Compound & Space group & System & Functional & Volume [Å^3/atom] \\
\hline
AlBNP & No. 156 & pressurized to 10 GPa & DFT (PBEsol) & 10.8 \\
MoW$_{4}$Ta & No. 6 & - & HSE12s+SOC & 16.0 \\
B$_{2}$NP & No. 122 & -1% strain applied along the [100] axis & vdW-DF-cx & 8.6 \\
Al$_{2}$B$_{3}$N$_{5}$ & No. 44 & +2% biaxial strain parallel to (001) & r2SCAN meta-GGA & 7.8 \\